Calculated properties

clean AlN(10-10) surface, ordered monolayer of the phosphonic acid C12H11O3P (R-PO(OH)2 → RPO3H* + H*, R = biphenyl-4-yl, H* on a surface anion), 2-molecule cell, 2.59 molecules/nm² by rev-vdW-DF2 (remark: not checked against measurements; protons moved, so the layer isn't quite the equation's product) → SAM formation energy per molecule vs the unfunctionalized surface and gas-phase precursor (negative if exothermic) -6.92 eV, area-normalised energy of reaction between the uncoated substrate and the vapour (negative when exothermic) -17.9 eV/nm²
clean TiN(100) surface, ordered monolayer of the carboxylic acid C19H38O2 (R-COOH → RCOO* + ½ H2, R = octadecyl), 2-molecule cell, 4.48 molecules/nm² by optB88-vdW on rev-vdW-DF2 geometries (remark: not checked against measurements) → SAM formation energy per molecule vs the unfunctionalized surface and gas-phase precursor (negative if exothermic) -4.57 eV